Simulation summary

According to r2SCAN, the neutral point defect Sn_{Zn} in RuSn4Zn in #140 (24-atom cell) has a density of states within about 0.4 eV of the Fermi level of 0.376 states/eV per atom.
According to r2SCAN, the point defect Sn_{In} (next to 4 As) in AlAs3In4N2 in #8 (1 in 12) has a lattice constant a of 6.823 Å, a lattice constant b of 3.939 Å, a lattice constant c of 16.42 Å, a mean distance from the doped site to its 4 nearest neighbours of 2.565 Å and a change in volume per atom of 0.667 %.
According to optPBE-vdW, a 2D form of HfS2Se2V in #8 (2 layers) has a density of states within about 0.2 eV of the Fermi level of 0.445 states/eV per atom, a spin polarisation near the Fermi level of 83.71 % and a largest spin moment on one atom of 1.186 μB.
According to MS-PBEl, Al5GaNi4Pt2 in #107 (close pair) (remark: doubtful: it includes the strain energy of another functional's geometry) has an interaction energy of the pair (negative for attraction) of 0.235 eV.
According to r2SCAN, the neutral point defect V_{Ni} in CdF6Ni in #148 (32-atom cell) has a net spin moment of the cell of 4 μB and a largest spin moment on one atom of 0.695 μB.
At the PET-MAD-S 1.6 (machine-learned potential) level, Ag2RaS4Sn in #23 shows a shear modulus (Hill average) of 12.99 GPa, a Young's modulus (Hill average) of 34.60 GPa, a Poisson's ratio (Hill average) of 0.332, a longitudinal speed of sound in a polycrystal of 3.105 km/s, a transverse speed of sound in a polycrystal of 1.558 km/s and an elastic Debye temperature of 174.1 K.
According to HSE06, the point defect Ge_{Ga} in AgGa2Nb in #123 (1 in 16) has a substitution energy of 0.53 eV.
At the LDA level, the point defect Br_{Se} (next to 3 Ta) in a sheet of CSe2TaV (12.5% Br) shows a density of states within about 0.4 eV of the Fermi level of 0.309 states/eV per atom.